We ran HSE on Sn₃Zn₂SeSTe₃ (space group #8) (constrained to the Pb₃Zn₂SeSTe₃ lattice) and found that its computed energy band gap is 1.1 eV. When TiV₂RuN₄ (space group #164) is calculated with LDA, the computed energy band gap is 0.0 eV. When Ba2AuAs (space group Fm-3m) is calculated with HSE, the computed energy band gap is 0.9 eV. When Sc₂ZnGeO₆ (space group #148) is calculated with HSE, the computed energy band gap is 5.6 eV. We ran HSE on Sn3Ge2 (space group Imm2) (at 0.5 GPa) and found that its computed energy band gap is 0.0 eV. We ran HISS on ordered MnS₀.₇₅Se₀.₂₅ (space group #8) (remark: not the ground state) and found that its computed energy band gap is 2.4 eV. We ran HSE on AgPt2Cu (space group Pmmm) and found that its computed energy band gap is 0.0 eV. When ZnBiBr (space group #63) (constrained to the ZnBiI lattice) is calculated with r2SCAN+D3(BJ), the computed energy band gap is 0.0 eV.